Calculations on EuSrI2F2 (space group P4mm, tetragonal) with r2SCAN+rVV10 yield an energy separation to the next valence band of the same spin of 0.00 eV.

With r²SCAN, we obtain for V4CAs2 (space group Pbam) a single-crystal elastic constant C44 of 94.5 GPa, a single-crystal elastic constant C55 of 139 GPa and a single-crystal elastic constant C66 of 125 GPa.

Calculations on Y6SiTe5 (space group C2/m, monoclinic) with r2SCAN+rVV10 yield a N_4d(EF) of Y in states/(eV·Y atom) of 0.83, a N_3p(EF) of Si in states/(eV·Si atom) of 0.051, a N_5s(EF) of Te in states/(eV·Te atom) of 0.004 and a N_5p(EF) of Te in states/(eV·Te atom) of 0.069.

Calculations on W3Hf2Si4 (space group P21/c, monoclinic) with r²SCAN yield a Fermi-level density of states g(EF) in the presence of SOC of 0.51 per eV per atom and a binding energy per atom relative to free atoms (SOC included) of 6.43 eV atom⁻¹.

With r2SCAN+rVV10, we obtain for Li2TeI6 (space group R-3) an enthalpy of formation of -0.70 eV atom⁻¹.

With r²SCAN, we obtain for Ga6Cu5Ca3 (space group Pmmn, orthorhombic) a Cu 3d PDOS per atom integrated over occupied states of 9.7, a DOS-weighted average of E − EF over occupied Cu 3d states of -3.36 eV, a Ga 4s PDOS per atom integrated over occupied states of 1.3, a DOS-weighted average of E − EF over occupied Ga 4s states of -6.42 eV, a Ga 4p PDOS per atom integrated over occupied states of 2.7 and a DOS-weighted average of E − EF over occupied Ga 4p states of -2.92 eV.

With r2SCAN+rVV10, we obtain for PaCa2K3Te6 (space group C2/m, monoclinic) an EFG Vzz (Ca) of 0.24 ×10²¹ V/m², a calcium electric field gradient (EFG) asymmetry parameter of 0.30, a size of the Ca NMR quadrupolar coupling CQ of 0.237 MHz, a highest Ca NQR frequency of 0.050 MHz, an EFG Vzz (Pa) of 1.04 ×10²¹ V/m² and a protactinium electric field gradient (EFG) asymmetry parameter of 0.28.

With r2SCAN+rVV10, we obtain for TiSbS4 (space group C2/m, monoclinic) an average QTAIM atomic volume of Ti of 9.0 Å^3, an average QTAIM atomic volume of Sb of 16.1 Å^3 and an average QTAIM atomic volume of S of 26.3 Å^3.